DFT results

Crystal  Space group  Functional  Shear modulus G [GPa]  E [GPa]  ν  ρ [g/cm³]  Bulk modulus (K) [GPa]  Universal elastic anisotropy (A_U)
MgIn3  I4/mmm  r2SCAN  10.2  28.5  0.39  6.29  44.6  0.09
RhPtSi  F-43m, No. 216  r2SCAN  85.4  228  0.34  12.2  233  1.3